## a 6-atom Ni cluster on hydroxylated α-Al2O3(0001), with 15.3 bridging OH per nm², lowest form found, unreacted with the surface
r²SCAN+rVV10 results
remark: this method missed its lab check; the flat form isn't level
−E_form per atom of the adsorbed cluster, relative to isolated adatoms (positive = stable): 1.59 eV
ΔE per atom relative to bulk metal: 2.05 eV
E_bind per atom, free-atom reference (positive = stable): 2.80 eV
binding energy relative to separate adsorbed clusters of 4 and 2 atoms (positive if bound): 2.48 eV
binding energy relative to separate adsorbed clusters of 3 and 3 atoms (positive if bound): 3.52 eV

## polar orthorhombic (Pca21) ZrO2 with Si on 3.12% of the cation sites, stress-free, one quasi-random Zr31SiO64 cell, lowest unconstrained path found for polarization reversal in 32 formula units
r²SCAN+rVV10 results
remark: not checked against measurements; the path passes a structure below both polar states
switching barrier E_b: 2.5 meV per formula unit

## clean Co(0001) surface, S atom (in F4S; bonded to 4 F) of reacted SF6 (split into F4S (on Co) and 2 × F (on Co)), surface concentration Γ = 1.19 nm⁻²
RPBE ΔSCF on r²SCAN+rVV10 geometries results
remark: not checked against measurements; other products may be lower
S 2p3/2 binding energy shift relative to S bonded to 6 F in gas-phase SF6, with the work function of the adsorbate-free surface added: -6.82 eV

## amorphous InGaZnO_x (In/Ga/Zn molar ratio 1/3/6), Ga atom (bonded to 5 O; 3.04 Å from the defect) at interstitial H (charge -1; as a hydroxyl; nearest metals Zn at 2.5 Å, Zn at 2.5 Å, Zn at 2.6 Å, Zn at 2.8 Å and Zn at 3.0 Å)
HSE06 on r²SCAN geometries results
remark: such values missed their lab check; a learned potential made the glass; it may ionize in a larger cell; metals trap two of the electrons, and in HSE06 such forms are almost never as stable as charge +1; the sign means little, as η is near 1
⁷¹Ga NMR quadrupolar coupling parameter C_Q: -11.6 MHz

## B in place of one Ni atom 1.7 Å below the Ni/Si-terminated NiSi(111) surface, axes b < a < c, B relaxes off the site
rev-vdW-DF2 results
signed vertical distance of B above the clean slab's top atoms: -0.26 Å
distance of B from the ideal lattice position: 2.25 Å
minimum B–Si interatomic distance: 2.04 Å
minimum B–Ni interatomic distance: 2.06 Å
partial charge on B from Bader analysis: -0.98 e
largest host-lattice atomic displacement u_max: 0.33 Å

## Al solute at the (11-22)[1-100] symmetrical tilt grain boundary in hcp Ru, solute coverage of one atom per 0.95 nm²
r2SCAN meta-GGA results
remark: not checked against measurements; the host has moments that may be an artifact
ΔE_seg,FS from substitutional bulk Ru, minimum-energy site on either fracture surface, negative if bound: -1.20 eV

## amorphous Ga2O3, Ga atom (with a share of the trapped electrons; neighbours O at 1.92, 2.04 and 2.27 Å; nearest metal Ga at 2.49 Å; 4.92 Å from the defect) at interstitial H (charge -1; as a hydroxyl; nearest metals Ga at 2.3 Å, Ga at 2.5 Å, Ga at 2.6 Å, Ga at 2.9 Å and Ga at 3.2 Å)
r2SCAN meta-GGA results
remark: a learned potential made the glass; metals trap two of the electrons, and in HSE06 such forms are almost never as stable as charge +1; includes a lasting rearrangement of the glass
Δn_s in the atomic sphere relative to the same atom without the defect: 0.28

## step in which adsorbed AlI2 and adsorbed NiCl2 react to give adsorbed AlClI2 and adsorbed NiCl on Al/Ni-terminated NiAl(110)
r²SCAN+rVV10//rev-vdW-DF2 results
remark: the same calculation in rev-vdW-DF2 missed its lab check; further bonds break past the saddle
activation energy relative to the separately adsorbed reactants: 0.49 eV

## an interstitial H2 molecule in amorphous In-Ga oxide (In:Ga = 1:2), mean over sites beside voids
r²SCAN + transition-state theory results
remark: a learned potential made the glass; not checked against measurements
log10 of the lowest-barrier hop rate per second for H2 migration, charge 0, at 100 °C: -2.1
log10 of the lowest-barrier hop rate per second for H2 migration, charge 0, at 250 °C: 2.0
log10 of the lowest-barrier hop rate per second for H2 migration, charge 0, at 400 °C: 4.3

## amorphous InGaZnO_x (In/Ga/Zn molar ratio 4/2/3), O atom (neighbours Ga at 1.85 Å (which has 4 O), Ga at 1.86 Å (4 O), In at 2.19 Å (6 O)), melt-quench model no. 5, without defects
r2SCAN meta-GGA results
remark: not checked against measurements; a learned potential made the glass
O 1s binding energy shift in the initial-state approximation, relative to the O mean in the pristine film: -0.07 eV

## polar orthorhombic (Pca21) Hf0.5Zr0.5O2 with Sn on 6.25% of the cation sites, (001) film at +2% biaxial strain, one quasi-random Hf15Zr15Sn2O64 cell, single domain, axis 1 the long one and 3 along the polarization as counted from fluorite
DFT-LDA results
remark: not checked against measurements
stiffness tensor element c44: 85 GPa
stiffness tensor element c55: 74 GPa
stiffness tensor element c66: 111 GPa

## CHCC(ads) on CoSi2(110) with Co/Si termination
optB88-vdW//rev-vdW-DF2 results
remark: the same calculation in rev-vdW-DF2 missed its lab check
reaction energy of formation from gaseous CH4 and gaseous H2: 4.38 eV

## aqueous cleavage of the Ge-Ge bond of GeH3-GeH3 (a cluster model of germanium) by HF2⁻, 3 additional explicit water molecules, 1 M etchant, direct pathway without adduct formation
LC-ωPBE-D3(BJ)/SMD//B3LYP-D4 results
remark: this method missed its lab check; the change with temperature is unreliable; rough, as its top isn't a saddle; ωB97M-V's barriers for Ge and SiGe are far above those from measured etch rates
log10 of the Eyring rate constant per bond (s⁻¹) at 80 °C and 1 M etchant: -13.0

## zinc-blende GaAs in F-43m, Li on Ga's site, charge -2, no free-carrier scattering, 1e20 defects/cm³
HSE06 (partly with r²SCAN force constants) + T-matrix and Boltzmann transport results
remark: the same calculation in r2SCAN missed its lab check on dopants that give free carriers; the defect's scattering is probably a little low; the change in the bonds probably reaches beyond the atoms calculated; from a small supercell, whose images affect the defect strongly
κ_lat at 300 K with boundary scattering (L = 20 nm): 5.62 W/(m·K)
κ_lat at 300 K with boundary scattering (L = 100 nm): 10.5 W/(m·K)
κ_lat at 300 K with boundary scattering (L = 1000 nm): 17.6 W/(m·K)

## gas-phase reaction Si(CH3)3(N(CH3)2) → Si(CH2)(CH3)(N(CH3)2) + CH4
rev-vdW-DF2//PBE0-D3(BJ) results
remark: the same calculation in ωB97M-V missed its lab check on main-group barriers
activation enthalpy ΔH‡ at 298 K, one step: 314.9 kJ/mol

## wet-etch reaction in which aqueous OH⁻ breaks the Ge-Ge bond of germanium modeled as a Ge(GeH3)2F-GeH3 cluster, 3 further explicit waters, etchant at 1 mol/L
ωB97M-V/C-PCM//B3LYP-D4 results
remark: this method missed its lab check
Gibbs energy change ΔG for forming the prereaction complex from the separated reactants at 25 °C: 19.1 kJ/mol
free energy of the product complex with respect to the isolated reactants at 25 °C: 13.3 kJ/mol